crystal	case	functional	remark	result
amorphous In-Ga-Zn-O (In:Ga:Zn = 2:1:1)	O atom (neighbours In at 2.01 Å (which has 5 O), In at 2.12 Å (4 O), In at 2.15 Å (6 O); 3.02 Å from the defect) at an O vacancy (charge 0; the missing O was bonded to 3 In and 1 Ga; nearest metals In at 1.8 Å, Ga at 1.9 Å, In at 2.6 Å, In at 3.4 Å and In at 3.6 Å)	DFT-r2SCAN	not checked against measurements; a learned potential made the glass; with the core hole its sign may differ	initial-state O 1s core-level binding energy shift relative to the O average in the defect-free film -0.37 eV; O 1s binding energy shift without final-state effects, relative to the same atom in the absence of the defect -0.73 eV
the gas-phase ion-pair formation e⁻ + MoCl4(NH2) → MoCl4⁻ + NH2⁺ + e⁻	-	B2GP-PLYP-D3(BJ)//ωB97X-D3(BJ)	not checked against measurements	thermochemical threshold at 0 K 10.71 eV